Relaxed structures from a DFT study of SiH2Cl2 adsorbed on GaN(10-10), with one OH on each top Ga and one H on each top N

They can include metastable forms and reference structures, such as a clean host or a free molecule. Learned potentials proposed many of the starting structures, and made any amorphous part.

A slab (Cl2Ga48H26N48O12Si), relaxed in r2SCAN+rVV10 with the first 66 atoms held:
137
Lattice="10.8451 0 0 -4.9375 9.0948 0 0 0 35" pbc="T T F"
H 3.904 1.335 5
H 6.695 2.85 5.001
H -1.358 4.366 5.001
H 1.434 5.881 5.001
H 4.227 7.397 5
H -3.826 8.913 5
O 1.875 0.175 5.474
O 4.667 1.692 5.474
O 7.458 3.207 5.474
O -0.595 4.723 5.474
O 2.197 6.238 5.474
O 4.99 7.754 5.474
H 8.355 1.286 6.27
H 0.302 2.801 6.27
H 3.094 4.317 6.27
H 5.886 5.833 6.27
H -2.167 7.349 6.27
H 0.626 8.865 6.27
Ga 1.416 0.73 7.147
Ga 4.208 2.245 7.147
Ga 7 3.761 7.147
Ga -1.053 5.277 7.147
Ga 1.739 6.793 7.147
Ga 4.531 8.308 7.147
N 8.535 0.926 7.213
N 0.482 2.442 7.213
N 3.275 3.957 7.213
N 6.067 5.473 7.213
N -1.986 6.989 7.213
N 0.806 8.505 7.213
Ga 6.812 0.773 8.089
N 3.098 0.956 8.089
Ga -1.241 2.288 8.089
N 5.89 2.471 8.09
Ga 1.551 3.804 8.089
N -2.163 3.987 8.09
Ga 4.343 5.32 8.089
N 0.629 5.503 8.089
Ga -3.71 6.836 8.089
N 3.421 7.019 8.089
Ga -0.918 8.352 8.089
N -4.632 8.535 8.089
Ga 0.002 0.001 9.917
N 7.124 0.199 9.915
Ga 2.794 1.516 9.917
N -0.929 1.715 9.915
Ga 5.586 3.032 9.918
N 1.863 3.231 9.915
Ga -2.467 4.548 9.918
N 4.656 4.747 9.915
Ga 0.325 6.064 9.917
N -3.397 6.262 9.915
Ga 3.117 7.58 9.917
N -0.605 7.778 9.915
Ga 5.424 0.001 10.837
N 1.702 0.199 10.839
Ga 8.216 1.518 10.838
N 4.494 1.715 10.839
Ga 0.163 3.033 10.837
N 7.285 3.231 10.84
Ga 2.955 4.549 10.837
N -0.767 4.746 10.839
Ga 5.747 6.064 10.838
N 2.025 6.262 10.839
Ga -2.306 7.58 10.837
N 4.817 7.778 10.839
Ga 1.394 0.756 12.674
N 8.527 0.956 12.661
Ga 4.189 2.277 12.668
N 0.462 2.469 12.665
Ga 6.984 3.794 12.674
N 3.256 3.986 12.66
Ga -1.073 5.305 12.674
N 6.06 5.509 12.678
Ga 1.721 6.823 12.669
N -2.01 7.014 12.676
Ga 4.518 8.336 12.674
N 0.792 8.535 12.663
Ga 6.828 0.762 13.571
N 3.098 0.955 13.587
Ga -1.236 2.275 13.591
N 5.893 2.47 13.585
Ga 1.555 3.789 13.581
N -2.166 3.995 13.612
Ga 4.346 5.308 13.576
N 0.628 5.505 13.59
Ga -3.7 6.816 13.622
N 3.419 7.021 13.59
Ga -0.911 8.338 13.57
N -4.628 8.528 13.606
Ga 10.833 0.01 15.433
N 7.14 0.197 15.392
Ga 2.784 1.547 15.409
N 9.91 1.703 15.408
Ga 5.582 3.063 15.407
N 1.853 3.226 15.4
N 4.651 4.745 15.381
Ga 0.327 6.07 15.418
Ga 3.114 7.585 15.422
N -0.6 7.778 15.399
Ga -2.466 4.555 15.451
N -3.386 6.264 15.503
Ga 5.454 0.008 16.271
N 1.722 0.191 16.292
N 4.515 1.693 16.273
N 7.301 3.194 16.299
N -0.735 4.712 16.297
N 2.049 6.22 16.289
Ga -2.287 7.61 16.338
N 4.829 7.741 16.299
Ga 8.236 1.483 16.366
Ga 0.179 2.985 16.354
Ga 2.973 4.499 16.352
Ga 5.723 6.018 16.397
H 1.509 0.507 17.246
H 4.302 2.042 17.216
H 7.078 3.525 17.244
H 1.856 6.527 17.247
H 4.646 8.084 17.249
H -0.819 4.976 17.285
O 0.701 8.358 17.949
O 8.358 0.755 18.023
O 0.278 2.216 17.99
O 3.183 3.744 17.984
O 5.715 5.102 17.972
O -1.503 7.301 18.061
H -0.519 7.699 18.153
H 3.948 4.167 18.405
H 9.098 1.137 18.517
H 0.785 2.73 18.63
H 1.321 8.768 18.565
H 5.976 5.694 18.693
Cl -4.063 7.726 19.147
H -2.817 5.283 19.231
Si -2.049 6.514 19.466
Cl -0.122 5.411 19.615
H -1.895 7.199 20.751

A slab (Cl2Ga48H26N48O12Si), relaxed in r2SCAN+rVV10 with the first 66 atoms held:
137
Lattice="10.8451 0 0 -4.9375 9.0948 0 0 0 35" pbc="T T F"
H 3.904 1.335 5
H 6.695 2.85 5.001
H -1.358 4.366 5.001
H 1.434 5.881 5.001
H 4.227 7.397 5
H -3.826 8.913 5
O 1.875 0.175 5.474
O 4.667 1.692 5.474
O 7.458 3.207 5.474
O -0.595 4.723 5.474
O 2.197 6.238 5.474
O 4.99 7.754 5.474
H 8.355 1.286 6.27
H 0.302 2.801 6.27
H 3.094 4.317 6.27
H 5.886 5.833 6.27
H -2.167 7.349 6.27
H 0.626 8.865 6.27
Ga 1.416 0.73 7.147
Ga 4.208 2.245 7.147
Ga 7 3.761 7.147
Ga -1.053 5.277 7.147
Ga 1.739 6.793 7.147
Ga 4.531 8.308 7.147
N 8.535 0.926 7.213
N 0.482 2.442 7.213
N 3.275 3.957 7.213
N 6.067 5.473 7.213
N -1.986 6.989 7.213
N 0.806 8.505 7.213
Ga 6.812 0.773 8.089
N 3.098 0.956 8.089
Ga -1.241 2.288 8.089
N 5.89 2.471 8.09
Ga 1.551 3.804 8.089
N -2.163 3.987 8.09
Ga 4.343 5.32 8.089
N 0.629 5.503 8.089
Ga -3.71 6.836 8.089
N 3.421 7.019 8.089
Ga -0.918 8.352 8.089
N -4.632 8.535 8.089
Ga 0.002 0.001 9.917
N 7.124 0.199 9.915
Ga 2.794 1.516 9.917
N -0.929 1.715 9.915
Ga 5.586 3.032 9.918
N 1.863 3.231 9.915
Ga -2.467 4.548 9.918
N 4.656 4.747 9.915
Ga 0.325 6.064 9.917
N -3.397 6.262 9.915
Ga 3.117 7.58 9.917
N -0.605 7.778 9.915
Ga 5.424 0.001 10.837
N 1.702 0.199 10.839
Ga 8.216 1.518 10.838
N 4.494 1.715 10.839
Ga 0.163 3.033 10.837
N 7.285 3.231 10.84
Ga 2.955 4.549 10.837
N -0.767 4.746 10.839
Ga 5.747 6.064 10.838
N 2.025 6.262 10.839
Ga -2.306 7.58 10.837
N 4.817 7.778 10.839
Ga 1.4 0.755 12.673
N 8.525 0.959 12.669
Ga 4.184 2.275 12.668
N 0.47 2.47 12.668
Ga 6.983 3.79 12.673
N 3.256 3.988 12.661
Ga -1.068 5.309 12.673
N 6.055 5.504 12.667
Ga 1.718 6.82 12.672
N -2.002 7.021 12.677
Ga 4.514 8.339 12.671
N 0.789 8.532 12.666
Ga 6.816 0.759 13.568
N 3.099 0.953 13.595
Ga -1.224 2.279 13.587
N 5.885 2.469 13.585
Ga 1.559 3.795 13.589
N -2.157 3.989 13.589
Ga 4.349 5.307 13.577
N 0.627 5.509 13.605
Ga 7.14 6.817 13.598
N 3.421 7.02 13.589
Ga -0.906 8.338 13.595
N -4.633 8.533 13.598
Ga 0.001 0.007 15.426
N 7.129 0.187 15.396
Ga 2.774 1.536 15.42
N -0.919 1.707 15.428
Ga 5.554 3.06 15.407
N 1.863 3.234 15.404
Ga -2.461 4.562 15.42
N 4.648 4.755 15.392
Ga 0.318 6.069 15.444
N -3.395 6.255 15.435
Ga 3.114 7.58 15.414
N -0.589 7.781 15.437
Ga 8.212 1.523 16.246
N 7.283 3.203 16.23
Ga 5.442 0.002 16.344
N 1.72 0.163 16.296
N 4.498 1.692 16.29
N -0.744 4.703 16.306
N 2.046 6.234 16.306
Ga -2.293 7.564 16.347
N 4.83 7.751 16.292
Ga 0.193 3 16.391
Ga 2.976 4.51 16.358
Ga 5.759 6.021 16.378
H 1.518 0.553 17.228
H 4.294 2.048 17.233
H 7.237 3.466 17.233
H -0.976 4.992 17.264
H 1.885 6.557 17.264
H 4.687 8.024 17.267
O 0.555 2.2 17.969
O 3.223 3.827 18.017
O -1.876 6.899 17.98
O 1.156 8.716 18.031
O 8.282 0.985 18.089
O 5.676 5.541 18.111
H 7.415 0.481 18.27
H 1.196 2.688 18.502
H 3.946 4.308 18.45
H 6.46 5.126 18.511
H 8.317 1.833 18.65
H 0.495 8.814 18.731
Cl 8.208 3.749 19.129
Si -2.039 7.251 19.538
Cl 3.314 0.218 19.714
H -3.407 7.096 20.062
H -1.008 6.58 20.348

A slab (Cl2Ga48H26N48O12Si), relaxed in r2SCAN+rVV10 with the first 66 atoms held:
137
Lattice="10.8451 0 0 -4.9375 9.0948 0 0 0 35" pbc="T T F"
H 3.904 1.335 5
H 6.695 2.85 5.001
H -1.358 4.366 5.001
H 1.434 5.881 5.001
H 4.227 7.397 5
H -3.826 8.913 5
O 1.875 0.175 5.474
O 4.667 1.692 5.474
O 7.458 3.207 5.474
O -0.595 4.723 5.474
O 2.197 6.238 5.474
O 4.99 7.754 5.474
H 8.355 1.286 6.27
H 0.302 2.801 6.27
H 3.094 4.317 6.27
H 5.886 5.833 6.27
H -2.167 7.349 6.27
H 0.626 8.865 6.27
Ga 1.416 0.73 7.147
Ga 4.208 2.245 7.147
Ga 7 3.761 7.147
Ga -1.053 5.277 7.147
Ga 1.739 6.793 7.147
Ga 4.531 8.308 7.147
N 8.535 0.926 7.213
N 0.482 2.442 7.213
N 3.275 3.957 7.213
N 6.067 5.473 7.213
N -1.986 6.989 7.213
N 0.806 8.505 7.213
Ga 6.812 0.773 8.089
N 3.098 0.956 8.089
Ga -1.241 2.288 8.089
N 5.89 2.471 8.09
Ga 1.551 3.804 8.089
N -2.163 3.987 8.09
Ga 4.343 5.32 8.089
N 0.629 5.503 8.089
Ga -3.71 6.836 8.089
N 3.421 7.019 8.089
Ga -0.918 8.352 8.089
N -4.632 8.535 8.089
Ga 0.002 0.001 9.917
N 7.124 0.199 9.915
Ga 2.794 1.516 9.917
N -0.929 1.715 9.915
Ga 5.586 3.032 9.918
N 1.863 3.231 9.915
Ga -2.467 4.548 9.918
N 4.656 4.747 9.915
Ga 0.325 6.064 9.917
N -3.397 6.262 9.915
Ga 3.117 7.58 9.917
N -0.605 7.778 9.915
Ga 5.424 0.001 10.837
N 1.702 0.199 10.839
Ga 8.216 1.518 10.838
N 4.494 1.715 10.839
Ga 0.163 3.033 10.837
N 7.285 3.231 10.84
Ga 2.955 4.549 10.837
N -0.767 4.746 10.839
Ga 5.747 6.064 10.838
N 2.025 6.262 10.839
Ga -2.306 7.58 10.837
N 4.817 7.778 10.839
Ga 1.399 0.759 12.672
N 8.519 0.955 12.663
Ga 4.188 2.277 12.673
N 0.469 2.472 12.666
Ga 6.982 3.791 12.673
N 3.26 3.99 12.677
Ga -1.072 5.307 12.669
N 6.049 5.501 12.674
Ga 1.722 6.821 12.67
N -2 7.021 12.667
Ga 4.514 8.337 12.669
N 0.789 8.534 12.665
Ga 6.816 0.763 13.578
N 3.097 0.96 13.601
Ga -1.235 2.275 13.58
N 5.885 2.477 13.596
Ga 1.555 3.788 13.59
N -2.161 3.99 13.59
Ga 4.356 5.302 13.604
N 0.628 5.502 13.591
Ga -3.7 6.821 13.587
N 3.426 7.013 13.587
Ga -0.911 8.341 13.587
N -4.629 8.533 13.588
Ga -0.004 0.015 15.412
N 7.122 0.195 15.391
Ga 2.79 1.53 15.431
N -0.923 1.708 15.395
Ga 5.592 3.037 15.434
N 1.86 3.228 15.429
Ga -2.471 4.563 15.419
Ga 0.307 6.085 15.411
N -3.395 6.261 15.411
Ga 3.113 7.605 15.403
N -0.608 7.782 15.414
N 4.658 4.739 15.462
N 1.717 0.17 16.297
Ga 8.237 1.47 16.335
N 4.515 1.681 16.3
N 7.328 3.187 16.266
Ga 2.941 4.549 16.338
N -0.744 4.719 16.293
N 2.033 6.254 16.266
N 4.832 7.75 16.28
Ga 0.159 2.994 16.361
Ga 5.772 6.051 16.376
Ga -2.291 7.554 16.35
Ga 0.515 9.061 16.352
H 1.501 0.506 17.241
H 7.144 3.412 17.249
H -0.95 5.066 17.236
H 1.842 6.588 17.217
H 4.622 8.102 17.221
H 4.38 1.984 17.269
O 8.417 0.714 17.98
O 0.239 2.224 18.009
O -2.083 6.85 18.02
O 0.763 8.398 18.025
O 6.13 5.574 18.099
H 6.96 5.985 18.396
H 1.544 8.798 18.437
H 9.087 1.175 18.503
Cl 3.014 4.033 18.468
H -1.407 7.304 18.539
H 0.823 2.694 18.616
H 5.984 4.073 18.762
O 6.154 3.1 18.899
H 4.325 1.553 19.819
Si 5.579 2.261 20.166
H 6.613 1.299 20.593
Cl 5.154 3.51 21.735

A slab (Cl2Ga48H26N48O12Si), relaxed in r2SCAN+rVV10 with the first 66 atoms held:
137
Lattice="10.8451 0 0 -4.9375 9.0948 0 0 0 35" pbc="T T F"
H 3.904 1.335 5
H 6.695 2.85 5.001
H -1.358 4.366 5.001
H 1.434 5.881 5.001
H 4.227 7.397 5
H -3.826 8.913 5
O 1.875 0.175 5.474
O 4.667 1.692 5.474
O 7.458 3.207 5.474
O -0.595 4.723 5.474
O 2.197 6.238 5.474
O 4.99 7.754 5.474
H 8.355 1.286 6.27
H 0.302 2.801 6.27
H 3.094 4.317 6.27
H 5.886 5.833 6.27
H -2.167 7.349 6.27
H 0.626 8.865 6.27
Ga 1.416 0.73 7.147
Ga 4.208 2.245 7.147
Ga 7 3.761 7.147
Ga -1.053 5.277 7.147
Ga 1.739 6.793 7.147
Ga 4.531 8.308 7.147
N 8.535 0.926 7.213
N 0.482 2.442 7.213
N 3.275 3.957 7.213
N 6.067 5.473 7.213
N -1.986 6.989 7.213
N 0.806 8.505 7.213
Ga 6.812 0.773 8.089
N 3.098 0.956 8.089
Ga -1.241 2.288 8.089
N 5.89 2.471 8.09
Ga 1.551 3.804 8.089
N -2.163 3.987 8.09
Ga 4.343 5.32 8.089
N 0.629 5.503 8.089
Ga -3.71 6.836 8.089
N 3.421 7.019 8.089
Ga -0.918 8.352 8.089
N -4.632 8.535 8.089
Ga 0.002 0.001 9.917
N 7.124 0.199 9.915
Ga 2.794 1.516 9.917
N -0.929 1.715 9.915
Ga 5.586 3.032 9.918
N 1.863 3.231 9.915
Ga -2.467 4.548 9.918
N 4.656 4.747 9.915
Ga 0.325 6.064 9.917
N -3.397 6.262 9.915
Ga 3.117 7.58 9.917
N -0.605 7.778 9.915
Ga 5.424 0.001 10.837
N 1.702 0.199 10.839
Ga 8.216 1.518 10.838
N 4.494 1.715 10.839
Ga 0.163 3.033 10.837
N 7.285 3.231 10.84
Ga 2.955 4.549 10.837
N -0.767 4.746 10.839
Ga 5.747 6.064 10.838
N 2.025 6.262 10.839
Ga -2.306 7.58 10.837
N 4.817 7.778 10.839
Ga 1.398 0.758 12.671
N 8.522 0.958 12.666
Ga 4.19 2.274 12.669
N 0.467 2.471 12.666
Ga 6.984 3.791 12.673
N 3.257 3.986 12.663
Ga -1.072 5.308 12.673
N 6.055 5.503 12.666
Ga 1.721 6.823 12.673
N -2 7.022 12.676
Ga 4.512 8.339 12.669
N 0.787 8.532 12.673
Ga 6.822 0.758 13.584
N 3.102 0.951 13.59
Ga -1.234 2.278 13.586
N 5.892 2.469 13.586
Ga 1.555 3.794 13.582
N -2.162 3.992 13.601
Ga 4.349 5.307 13.578
N 0.625 5.509 13.597
Ga 7.14 6.821 13.589
N 3.423 7.022 13.589
Ga -0.906 8.335 13.604
N -4.633 8.534 13.592
Ga 10.829 0.018 15.415
N 7.128 0.197 15.407
Ga 2.788 1.543 15.407
N -0.93 1.716 15.412
Ga 5.582 3.048 15.409
N 1.86 3.229 15.402
Ga -2.47 4.563 15.432
N 4.661 4.74 15.39
Ga 0.329 6.07 15.432
N -3.398 6.261 15.425
Ga 3.116 7.594 15.419
N -0.604 7.773 15.462
N 1.709 0.191 16.27
Ga 8.231 1.491 16.347
N 4.508 1.691 16.281
N 7.304 3.199 16.289
Ga 2.979 4.507 16.338
N -0.745 4.716 16.306
N 2.063 6.222 16.266
Ga -2.321 7.58 16.341
N 4.842 7.744 16.301
Ga 0.185 2.998 16.355
Ga 5.748 6.021 16.358
Ga 0.512 9.087 16.369
H 1.517 0.526 17.221
H 4.306 2.04 17.225
H 7.083 3.545 17.23
H 1.884 6.461 17.247
H 4.629 8.085 17.245
H -0.872 5.02 17.276
O 8.428 0.782 18.014
O 0.386 2.303 18.023
O 3.192 3.809 18.002
O 5.885 5.194 17.974
O 0.881 8.622 18.095
H 1.732 9.01 18.369
H 9.122 1.218 18.526
H 1.084 2.758 18.514
H 3.927 4.253 18.451
Cl -2.237 7.05 18.464
H 6.404 5.692 18.616
H 0.695 7.138 18.721
O 0.812 6.169 18.953
Cl 3.599 6.61 20.053
Si 1.675 5.874 20.295
H 1.758 4.418 20.495
H 1.137 6.572 21.481

A slab (Cl2Ga48H26N48O12Si), relaxed in r2SCAN+rVV10 with the first 66 atoms held:
137
Lattice="10.8451 0 0 -4.9375 9.0948 0 0 0 35" pbc="T T F"
H 3.904 1.335 5
H 6.695 2.85 5.001
H -1.358 4.366 5.001
H 1.434 5.881 5.001
H 4.227 7.397 5
H -3.826 8.913 5
O 1.875 0.175 5.474
O 4.667 1.692 5.474
O 7.458 3.207 5.474
O -0.595 4.723 5.474
O 2.197 6.238 5.474
O 4.99 7.754 5.474
H 8.355 1.286 6.27
H 0.302 2.801 6.27
H 3.094 4.317 6.27
H 5.886 5.833 6.27
H -2.167 7.349 6.27
H 0.626 8.865 6.27
Ga 1.416 0.73 7.147
Ga 4.208 2.245 7.147
Ga 7 3.761 7.147
Ga -1.053 5.277 7.147
Ga 1.739 6.793 7.147
Ga 4.531 8.308 7.147
N 8.535 0.926 7.213
N 0.482 2.442 7.213
N 3.275 3.957 7.213
N 6.067 5.473 7.213
N -1.986 6.989 7.213
N 0.806 8.505 7.213
Ga 6.812 0.773 8.089
N 3.098 0.956 8.089
Ga -1.241 2.288 8.089
N 5.89 2.471 8.09
Ga 1.551 3.804 8.089
N -2.163 3.987 8.09
Ga 4.343 5.32 8.089
N 0.629 5.503 8.089
Ga -3.71 6.836 8.089
N 3.421 7.019 8.089
Ga -0.918 8.352 8.089
N -4.632 8.535 8.089
Ga 0.002 0.001 9.917
N 7.124 0.199 9.915
Ga 2.794 1.516 9.917
N -0.929 1.715 9.915
Ga 5.586 3.032 9.918
N 1.863 3.231 9.915
Ga -2.467 4.548 9.918
N 4.656 4.747 9.915
Ga 0.325 6.064 9.917
N -3.397 6.262 9.915
Ga 3.117 7.58 9.917
N -0.605 7.778 9.915
Ga 5.424 0.001 10.837
N 1.702 0.199 10.839
Ga 8.216 1.518 10.838
N 4.494 1.715 10.839
Ga 0.163 3.033 10.837
N 7.285 3.231 10.84
Ga 2.955 4.549 10.837
N -0.767 4.746 10.839
Ga 5.747 6.064 10.838
N 2.025 6.262 10.839
Ga -2.306 7.58 10.837
N 4.817 7.778 10.839
Ga 1.398 0.762 12.674
N 8.524 0.957 12.667
Ga 4.189 2.274 12.674
N 0.471 2.476 12.678
Ga 6.98 3.791 12.67
N 3.256 3.984 12.672
Ga -1.07 5.304 12.67
N 6.051 5.503 12.662
Ga 1.721 6.822 12.67
N -2 7.019 12.664
Ga 4.514 8.339 12.671
N 0.787 8.534 12.666
Ga 6.818 0.761 13.58
N 3.092 0.961 13.603
Ga -1.233 2.272 13.591
N 5.89 2.474 13.591
Ga 1.566 3.788 13.607
N -2.163 3.983 13.588
Ga 4.352 5.305 13.582
N 0.632 5.498 13.589
Ga -3.704 6.825 13.576
N 3.424 7.018 13.585
Ga -0.915 8.341 13.588
N -4.632 8.541 13.6
Ga 0.002 0.013 15.432
N 7.131 0.197 15.394
Ga 2.801 1.521 15.442
N -0.923 1.713 15.432
Ga 5.578 3.043 15.422
Ga 8.361 4.565 15.407
N 4.657 4.743 15.404
Ga 0.315 6.089 15.406
N 7.442 6.259 15.391
Ga 3.111 7.6 15.407
N -0.615 7.773 15.41
N 1.875 3.229 15.468
N 1.727 0.159 16.316
N 4.531 1.672 16.277
Ga 0.157 3.035 16.342
N 7.307 3.202 16.291
N -0.759 4.731 16.269
Ga 5.766 6.036 16.335
N 2.032 6.247 16.272
N 4.834 7.746 16.29
Ga 0.511 9.05 16.345
Ga 8.217 1.481 16.358
Ga 2.98 4.556 16.37
Ga -2.294 7.53 16.352
H 7.103 3.549 17.235
H -0.962 5.078 17.214
H 1.833 6.594 17.218
H 4.624 8.076 17.238
H 1.57 0.46 17.283
H 4.372 1.884 17.271
O 8.329 0.726 18.012
O 5.981 5.354 18.011
O -2.163 6.697 17.965
O 0.744 8.355 18.004
O 3.37 4.242 18.13
H 4.23 4.651 18.349
Cl 0.337 2.483 18.458
H 6.731 5.778 18.454
H 1.464 8.815 18.458
H 8.936 1.189 18.601
H -1.712 7.215 18.64
H 3.468 2.863 18.784
O 3.751 1.919 19.026
Cl -2.913 8.862 20.289
Si 3.456 1.259 20.47
H 4.662 0.579 20.976
H 2.915 2.244 21.429
